formula; space group; system; theory; remark; net spin moment of the cell [μB]; largest spin moment on one atom [μB]
Ag1 C1 Cd2 Cl1; #6; neutral Cl interstitial (Cl_i), supercell size: 30 atoms; GGA-PBE; doubtful: the moment doesn't fit the electron count, so bands are partly filled on this k-mesh; 0.771; 0.079
ordered Si0.75Ge0.25O2; #65; neutral missing Si atom (v_Si) (site 1 of 2), supercell size: 24 atoms; revPBE; doubtful: the moment doesn't fit the electron count, so bands are partly filled on this k-mesh; 3.656; 0.333
ordered In0.5Ga0.5S0.5Se0.5; -; neutral missing Ga atom (v_Ga) in a sheet, supercell size: 36 atoms; vdW-DF-C09; -; 1; 0.047
Al4 As5 Ga2 P1; #156; Be atom occupying an Al lattice site (Be_Al) (site 1 of 4), 25% Be-doped; r²SCAN+D3(BJ); doubtful; 0.000; 0.000
ordered YTa0.5Nb0.5O4; #5; neutral Nb-on-Y antisite (Nb_Y) (site 2 of 2), supercell size: 24 atoms; LAK; -; 2; 1.650
orthorhombic magnesium silicon nitride; -; Al atom occupying a Si lattice site (Al_Si), 12.5% Al-doped; PBE+D3; doubtful: the moment doesn't fit the electron count, so bands are partly filled on this k-mesh; 0.573; 0.093
Ge3Si; P-1; Mn substituting for Si, 1 in 8; r²SCAN; -; 3.001; 3.633
ordered W0.75Mo0.25Se2; #187; I atom occupying a Se lattice site (I_Se) (site 1 of 4), substitution level 1/24; PBE+D3(BJ); doubtful; 0.358; 0.076